Computed values

| Crystal | Space group | Method | Calculated lowest direct bandgap [eV] | Calculated E_g (with SOC) [eV] |
|---|---|---|---|---|
| CaSiF6 | Fm-3m | HSE | 9.72 | 9.71 |